First-principles data

## tetragonal Al1 In1 N2 (P-4m2, No. 115), ε_[100] = +3%, uniaxial
DFT-r2SCAN results
lowest optical phonon at the zone centre (negative if imaginary): 213.4 cm⁻¹
mean electronic relative permittivity: 5.734
long-wavelength refractive index (mean over directions): 2.395

## AuBiTe2 (R-3m), on the lattice of InBiTe2
DFT-HSE06 results
lowest optical phonon at the zone centre (negative if imaginary): -61.25 cm⁻¹

## orthorhombic C1 Ge3 Si3 Sn1 (Amm2, No. 38)
DFT-HSE06 results
lowest optical phonon at the zone centre (negative if imaginary): 57.62 cm⁻¹

## Si (Ia-3), -1.5% uniaxial strain along [001]
SG4 results
remark: doubtful: differences from other cells or methods may come from unequal k-meshes, smearings or other settings
lowest optical phonon at the zone centre (negative if imaginary): 130.6 cm⁻¹

## TlInS (Cmcm)
PET-MAD-S 1.6 (machine-learned potential) results
lowest optical phonon at the zone centre (negative if imaginary): 29.62 cm⁻¹

## trigonal palladium ditelluride (P-3m1, No. 164), ε_[0001] = -0.75%, uniaxial
DFT (LDA) results
lowest optical phonon at the zone centre (negative if imaginary): 84.77 cm⁻¹

## tetragonal Ga1 Ge1 K1 S4 (I-4, No. 82)
DFT-r2SCAN results
lowest optical phonon at the zone centre (negative if imaginary): 76.84 cm⁻¹
mean electronic relative permittivity: 4.501
long-wavelength refractive index (mean over directions): 2.122
birefringence (extraordinary less ordinary index): -0.058

## monoclinic strontium dicarbide
DFT-PBEsol results
lowest optical phonon at the zone centre (negative if imaginary): 54.63 cm⁻¹

## Nb2ZnGa5 (Cmmm), on the lattice of Hf2ZnGa5
DFT-PBEsol results
lowest optical phonon at the zone centre (negative if imaginary): 67.68 cm⁻¹

## monoclinic Ag4 Ca1 S4 Sr1 (C2/m, No. 12), at the lattice parameters of BaCaAg4S4
DFT-PBEsol results
lowest optical phonon at the zone centre (negative if imaginary): 41.14 cm⁻¹

## tetragonal Be1 Mg3 N2 O1 (P4/mmm, No. 123)
PET-OMAD-S (machine-learned potential) results
lowest optical phonon at the zone centre (negative if imaginary): 180.8 cm⁻¹
mean lattice thermal conductivity at 300 K: 14.69 W/(m K)
lattice thermal conductivity across the c axis at 300 K: 17.60 W/(m K)
lattice thermal conductivity along the c axis at 300 K: 8.882 W/(m K)
mean lattice thermal conductivity at 300 K with a single isotope of each element: 15.25 W/(m K)

## cubic Hg1 Sn8 Zn3 (Pm-3m, No. 221)
DFT-PBEsol results
lowest optical phonon at the zone centre (negative if imaginary): 37.84 cm⁻¹

## tetragonal Cl2 Li4 O1 (I4/mmm, No. 139)
DFT-PBEsol results
lowest optical phonon at the zone centre (negative if imaginary): 127.5 cm⁻¹
mean electronic relative permittivity: 3.123
long-wavelength refractive index (mean over directions): 1.767
birefringence (extraordinary less ordinary index): -0.006

## tetragonal Cd1 O2 Zn1 (P4/mmm, No. 123), ε_[001] = +2.4%, uniaxial
DFT-PBEsol results
lowest optical phonon at the zone centre (negative if imaginary): -150.3 cm⁻¹

## trigonal H2 I1 La1 (P-3m1, No. 164)
rVV10 results
lowest optical phonon at the zone centre (negative if imaginary): 38.96 cm⁻¹

## NbMn4Cd (F-43m)
DFT-PBEsol results
lowest optical phonon at the zone centre (negative if imaginary): 126.2 cm⁻¹